Calculated properties

mTASK run on Sr2AsBr (C2/m) finished: theoretical energy band gap = 3.05 eV
RS-DDH run on Ca3BAsO3 (P63/mmc, #194) finished: theoretical energy band gap = 3.51 eV
HISS run on CaMnF6 (R-3), +1.5% biaxial strain in the (0001) plane finished: theoretical energy band gap = 6.80 eV
HSE06 run on B2 InPd, +2.25% uniaxial strain along [111] finished: theoretical energy band gap = 0.00 eV; vs observed: unstrained InPd (B2, Pm-3m): band gap 0 eV (a metal, no gap)
rVV10 run on TiHf2S5Se (Cm, #8) finished: theoretical energy band gap = 0.42 eV
DD-r2SCANH run on zinc-blende magnesium selenide (F-43m, #216), +0.75% biaxial strain in the (111) plane finished: theoretical energy band gap = 4.37 eV; vs observed: unstrained MgSe (zincblende, F-43m): band gap 4.0 eV
HISS run on NiK2F2Br2 (C2/m, #12) finished: theoretical energy band gap = 4.94 eV
PBEsol+SOC run on V-Cu compound V2Cu3 (I4/mmm, #139) finished: theoretical energy band gap = 0.00 eV
HSE06 run on Hf-Ni-Al compound HfNi6Al (P4/mmm, #123) finished: theoretical energy band gap = 0.00 eV
optPBE-vdW run on Cd2Hg3STe4 (R3m) finished: theoretical energy band gap = 0.00 eV
rVV10 run on ScHAt2 (P63/mmc, #194), on the lattice of YHAt2 finished: theoretical energy band gap = 1.63 eV
HSE06 run on sodium telluride (NaTe) (Pbam, #55) finished: theoretical energy band gap = 0.74 eV